First-principles data

crystal  system  method  remark  shift of the onset of the O K-edge absorption (relative to the same atom without the defect) [eV]  shift of the centroid of the O K-edge absorption (relative to the same atom without the defect) [eV]
underdense amorphous InGaZnO4 of density 5.53 g/cm³  O atom (neighbours Ga at 1.80 Å (which has 3 O), Zn at 2.20 Å (5 O), In at 2.22 Å (5 O), In at 2.40 Å (6 O); 2.51 Å from the defect) at an O vacancy (charge +2; the missing O was bonded to 2 In, 1 Ga and 1 Zn; nearest metals Ga at 2.2 Å, In at 2.3 Å, In at 2.6 Å, Zn at 3.7 Å and Zn at 3.7 Å)  LAK with a full core hole on r²SCAN geometries  such values missed their lab check; a learned potential made the glass; includes a lasting rearrangement of the glass  -1.05  -0.20